Simulation summary

| crystal | system | functional | remark | lowest helium ion kinetic energy that can impart the threshold recoil [eV] | lowest neon ion kinetic energy that can impart the threshold recoil [eV] | lowest argon ion kinetic energy that can impart the threshold recoil [eV] | lowest krypton ion kinetic energy that can impart the threshold recoil [eV] | lowest xenon ion kinetic energy that can impart the threshold recoil [eV] | minimum incident electron energy to transfer the threshold recoil energy [keV] |
|---|---|---|---|---|---|---|---|---|---|
| surface formed when 3.4 Cl atoms per nm² are added to clean Si(100) with p(2×2) dimer buckling | recoil ejection of Cl from the surface, Cl recoil perpendicular to and away from the surface, outermost site, 1 Cl–Si surface bond, cell area 1.18 nm², 0 K | r²SCAN molecular dynamics | this method missed its lab check on differences between elements' cohesive energies; from the kinematics of one elastic head-on hit from behind, so not a sputtering threshold | 13.9 | 5.46 | 5.07 | 6.04 | 7.54 | 76.0 |
| bare α-quartz SiO2(0001), closed by siloxane bridges | recoil ejection of O from the surface, T = 0 K, cell area A = 1.44 nm², outward recoil ⊥ surface, outermost O bound to 2 substrate Si atoms | r²SCAN molecular dynamics | not checked against measurements; from the kinematics of one elastic head-on hit from behind, so not a sputtering threshold | 16.0 | 10.4 | 12.5 | 19.0 | 26.4 | 69.8 |